Simulation summary

Crystal; Space group; System; Method; Remark; Specific surface energy [J/m²]
BaCrO4; I41/amd; (110) surface, 11.1 Å film; DFT (PBEsol); -; 0.34
IrPdSi₂(010) surface; P2₁/m; 10.5 Å film; DFT (PBEsol); -; 2.07
RbGaP; C2/m; (010) surface, 7.9 Å film; HSE06 hybrid DFT; -; 0.35
C₂Ga₂Nb₃V(11-20) surface; P3m1; 6.1 Å film; r2SCAN+D3(BJ); doubtful: it includes the strain energy of another functional's geometry; 2.88